Simulation summary

[EAM (force field)] CoNi2Pd (P-6m2): elastic constant C44 = 44.12 GPa, Poisson's ratio (Hill average) = 0.343, longitudinal speed of sound in a polycrystal = 4.815 km/s, transverse speed of sound in a polycrystal = 2.357 km/s, elastic Debye temperature = 342.8 K
[PET-OMAD-S (machine-learned potential)] Mo3N2 (R-3c): elastic constant C44 = 130.3 GPa, Poisson's ratio (Hill average) = 0.316, longitudinal speed of sound in a polycrystal = 7.071 km/s, transverse speed of sound in a polycrystal = 3.668 km/s, elastic Debye temperature = 548.7 K